Calculated properties

At the HSE06 hybrid DFT level, CaSiN2 (space group I-42d) shows an IR intensity of the strongest mode (HSE06) of 1267 km/mol per formula unit, a total IR intensity per unit volume (HSE06) of 98.10 km/mol per Å³, a relative contribution of the most intense peak to the total infrared intensity at the HSE06 level of 27 % and a HSE06 maximum zone-center phonon frequency without the non-analytical term correction of 936 cm^-1.